Task: estimate the transition-state theory on optB88-vdW//r2SCAN+rVV10 (no better than guessing on published processes) result for the initial uptake of (ethylcyclopentadienyl)(pyrrolyl)ruthenium with no inhibitor on clean ruthenium (0001) versus OH-terminated amorphous TiO2 (4.1 OH/nm²) (precursor at 10 Pa) (remark: r2SCAN+rVV10 missed its lab check on sticking probabilities; first steps on ideal surfaces, not a film's selectivity; one patch of a glass that a learned potential made; this approach missed its lab check on selectivity; uptake on Ru(0001) may be too high).
Answer: log10 of the uptake rate ratio of Ru(0001) to TiO2 at 150 °C 0.0, log10 of the uptake rate ratio of Ru(0001) to TiO2 at 250 °C 0.0 and log10 of the uptake rate ratio of Ru(0001) to TiO2 at 350 °C 0.0